DFT-LDA gives erbium-doped Hf0.5Zr0.5O2, monoclinic P21/c polymorph, 12.5% cation-site substitution, 3.12% of O sites vacant as compensation (stress-free, one quasi-random Hf14Zr14Er4O62 cell) (remark: not checked against measurements) a ΔE vs. Pca2_1 of -16.1 meV per formula unit.
DFT (r2SCAN) predicts that antipolar orthorhombic (Pbca) Hf0.5Zr0.5O2 doped with 3.12 cat.% Ti (stress-free, one quasi-random Zr16Hf15TiO64 cell) (remark: not checked against measurements) has a ΔE vs. Pca2_1 of -11.3 meV per formula unit.
r2SCAN+rVV10 predicts that P42/nmc Hf0.5Zr0.5O2 containing 3.12 cation% Ge and non-compensating O vacancies on 3.12% of the O sublattice (stress-free, one quasi-random Zr16Hf15GeO62 cell) (remark: this method missed its lab check) has a ΔE vs. Pca2_1 of 25.3 meV per formula unit.
DFT (PBEsol) predicts that the nonpolar orthorhombic Pbcn polymorph of HfO2 in which La occupies 6.25% and Al occupies 6.25% of the metal sites while vacancies on 3.12% of the O sites maintain electroneutrality (stress-free, one quasi-random Hf28La2Al2O62 cell) (remark: not checked against measurements; the polar phase is strongly distorted) has a ΔE vs. Pca2_1 of 51.9 meV per formula unit.